According to HSE06 with spin-orbit coupling, Ag2AsK (#129) has an offset of the lowest direct bandgap above the fundamental bandgap (HSE06 hybrid functional with spin–orbit interaction) of 0.11 eV and a HSE06 band gap reduction due to spin-orbit coupling of 0.02 eV.

At the HSE06 with spin-orbit coupling level, HgPdPt3S5 (C2) shows an offset of the lowest direct bandgap above the fundamental bandgap (HSE06 hybrid functional with spin–orbit interaction) of 0.16 eV and a HSE06 band gap reduction due to spin-orbit coupling of 0.15 eV.

At the HSE06 with spin-orbit coupling level, I-copper tungsten sulfide shows an offset of the lowest direct bandgap above the fundamental bandgap (HSE06 hybrid functional with spin–orbit interaction) of 0.35 eV and a HSE06 band gap reduction due to spin-orbit coupling of 0.03 eV.

According to HSE06 with spin-orbit coupling, Re2S3Se (#2) has an offset of the lowest direct bandgap above the fundamental bandgap (HSE06 hybrid functional with spin–orbit interaction) of 0.00 eV and a HSE06 band gap reduction due to spin-orbit coupling of 0.21 eV.